First-principles data

crystal	system	functional	remark	core-level Zn 2p3/2 binding-energy shift (relative to Zn bonded to 2 C in gaseous ZnMe2) [eV]
bare a-InGaZnO4 surface	Zn atom (bonded to 2 C, and to O and Zn of the surface) of intact adsorbed ZnMe2, areal coverage of 0.86 per square nanometer	HSE06 ΔSCF on r2SCAN+rVV10 geometries	not checked against measurements; one small patch, and a learned potential made the glass; at best metastable, as a reacted form is lower	-0.56